An O atom (of a hydroxyl; neighbours Ga at 1.89 Å (which has 4 O), Zn at 2.03 Å (4 O); H at 0.984 Å; 0.98 Å from the defect) at interstitial H (charge +1; as a hydroxyl; nearest metals Ga at 2.3 Å, Ga at 2.4 Å, Zn at 2.6 Å, Zn at 2.6 Å and Ga at 2.9 Å) in amorphous InGaZnO4 (a-InGaZnO4) was studied in HSE06 ΔSCF on r2SCAN geometries (remark: a learned potential made the glass; without the cell's charged background, about 0.2 eV higher per unit of positive charge), where its core-level O 1s binding-energy shift (relative to its element's mean in the defect-free film) equals 1.48 eV.
Ge on Si's site next to interstitial O in alpha-quartz SiO2 in P3221 (charge 0, atom: O with 1 O at 1.48 Å and 1 Ge at 1.77 Å, bonded to the defect's own O) was studied in PBEsol ΔSCF on r2SCAN geometries (remark: such values missed their lab check), where its core-level O 1s binding-energy shift (relative to the perfect crystal) equals 0.84 eV.